{"compound": "ordered Mg0.5Hg0.5Se", "space_group": "P1", "method": "r²SCAN+rVV10", "electron effective mass [m₀]": 0.19}
{"compound": "Na2Si2O5", "space_group": "Pbcn", "method": "r2SCAN meta-GGA", "electron effective mass [m₀]": 0.51}
{"compound": "RbAgNpCl6", "space_group": "P-31c", "method": "r²SCAN+rVV10", "electron effective mass [m₀]": 32.00}
{"compound": "Cs2HfBr4F2", "space_group": "I4/mmm", "method": "r²SCAN+rVV10", "electron effective mass [m₀]": 1.60}
{"compound": "LiHgInF6", "space_group": "P42nm", "method": "r2SCAN meta-GGA", "electron effective mass [m₀]": 0.56}
{"compound": "C17H14N2O2", "space_group": "P-1", "method": "r²SCAN+rVV10", "electron effective mass [m₀]": 13.00}
{"compound": "SrMoON2", "space_group": "P1", "method": "r2SCAN meta-GGA", "electron effective mass [m₀]": 1.20}
{"compound": "PbCrIO6", "space_group": "P312", "method": "r2SCAN meta-GGA", "electron effective mass [m₀]": 1.40}
{"compound": "ZnGeF4", "space_group": "C2/c", "method": "r²SCAN+rVV10", "electron effective mass [m₀]": 0.65}
{"compound": "NaPdUS3", "space_group": "Cmcm", "method": "r2SCAN meta-GGA", "electron effective mass [m₀]": 5.40}
{"compound": "Tl2CdGeTe4", "space_group": "I-42m", "method": "r²SCAN+rVV10", "electron effective mass [m₀]": 0.24}
{"compound": "Ba2YO3Br", "space_group": "P4/nmm", "method": "r2SCAN meta-GGA", "electron effective mass [m₀]": 0.77}
{"compound": "C6H6AgLiN4", "space_group": "P21/c", "method": "r²SCAN+rVV10", "electron effective mass [m₀]": 1.50}
{"compound": "CsAsH2", "space_group": "Pmmn", "method": "r²SCAN+rVV10", "electron effective mass [m₀]": 0.63}
{"compound": "Tl2SnO3", "space_group": "Pnma", "method": "r2SCAN meta-GGA", "electron effective mass [m₀]": 0.34}
{"compound": "Rb3Ac3PuO8", "space_group": "R-3m", "method": "r2SCAN meta-GGA", "electron effective mass [m₀]": 9.20}